Simulation summary

Task: estimate the r2SCAN result for the neutral bismuth vacancy (VBi) (site 2 of 2) in Bi$_5$Ba$_8$Se (space group #82) (28-atom supercell).
Answer: average outward displacement of the defect's nearest neighbors 0.132 Å and maximum atomic displacement in the host lattice 0.233 Å

Task: estimate the PBEsol result for the neutral strontium vacancy (VSr) in Zn$_4$Mg$_8$Sr (space group #139) (52-atom cell, μ$_i$ = μ$_i$(pure element)).
Answer: formation energy 2.11 eV

Task: estimate the PBEsol result for the neutral strontium vacancy (VSr) (6-fold site) in Cu$_3$MgSr$_3$ (space group #11) (28-atom cell, μ$_i$ = μ$_i$(pure element)).
Answer: formation energy 1.82 eV

Task: estimate the r2SCAN+rVV10 result for tantalum on the bismuth site (TaBi) in rhombohedral FeBiO$_3$ (1 out of 8).
Answer: M$_{tot}$ per cell 2 Bohr magnetons and largest on-site spin moment 3.863 Bohr magnetons